Compound & Symmetry & Functional & Centre of the filled Pt d states [eV] \\
\hline
tetragonal Pt3W & I4/mmm & DFT-r2SCAN & -4.17 \\